{"formula": "bare Cu(100)", "case": "reaction Ru(EtCp)2 → C14H17Ru* + H* (by C-H scission; Ru(EtCp)2 = bis(ethylcyclopentadienyl)ruthenium) at a full inhibitor layer of (dimethylamino)trimethylsilane (bound by SiMe3(NMe2) → SiC5H14N* + ½ H2; 2.0 per nm²), 1.01 nm² cell", "xc": "r2SCAN+rVV10", "Bader charge of the reacting Cu atom at the transition state [e]": 0.21, "Bader charge of the reacting C atom at the transition state [e]": -0.19, "Bader charge of the reacting H atom at the transition state [e]": -0.13}